DFT results

monoclinic VAg2PO6 in C2/m, -1% equibiaxial strain in (010) | MACE-MPA-0 (machine-learned potential) | energy relative to the unstrained structure 0.759 meV atom⁻¹ | average in-plane stress (σxx + σyy)/2 (tensile > 0) -0.918 GPa
rock-salt MgSe in Fm-3m, -2.25% uniaxial strain along [111], other dimensions held | SCAN+rVV10 | energy relative to the unstrained structure 4.509 meV atom⁻¹ | longitudinal stress in uniaxial tension (+) or compression (−) -3.111 GPa